Calculated properties

RPBE//rev-vdW-DF2 run on reaction Hf(N(CH3)2)3* → Hf(N(CH3)2)2* + N(CH3)2* on Si-terminated HfSi(210) (axes b < c < a) (remark: this method puts whole depositions too far uphill) finished: reaction energy at infinite separation of the adsorbed species = 0.78 eV
r²SCAN run on F diffusion along the bcc W Σ5[001](210) STGB (remark: this method missed its lab check) finished: ΔE_sub of F relative to the most stable F state there = 0.00 eV, relative energy of interstitial F, referenced to the most stable F state there = 0.19 eV
HSE run on diamond cubic Si [Fd-3m], Se on Si's site next to Se on Si's site, in its lowest form at each charge finished: change in charged-state formation energy at E_F = VBM, q = +2, hydrostatic ΔV/V = -1.5% = 110 meV, change in charged-state formation energy at E_F = VBM, q = +2, hydrostatic ΔV/V = +1.5% = -108 meV, change in defect formation energy at -2% biaxial strain in the (001) plane, most favorable orientation, charge state +2, Fermi level at the VBM = 343 meV, change in defect formation energy at +2% biaxial strain in the (001) plane, most favorable orientation, charge state +2, Fermi level at the VBM = 127 meV, strain-induced shift in formation energy for the lowest-energy defect orientation, uniaxial stress along [110], -1% strain, q = +2, E_F = E_VBM = 128 meV, strain-induced shift in formation energy for the lowest-energy defect orientation, uniaxial stress along [110], +1% strain, q = +2, E_F = E_VBM = -28 meV
harmonic transition-state theory on RPBE//rev-vdW-DF2 run on bond-breaking step CH₃CH₂OH* → CH₃CHOH* + hydrogen adatom on iridium (111) with a preadsorbed CH₂CHCH₂ density of 2.9 nm⁻², 1.03 nm² cell finished: common logarithm of the rate constant of the back reaction in s⁻¹ per site, at 300 °C and unit coverages = 6.6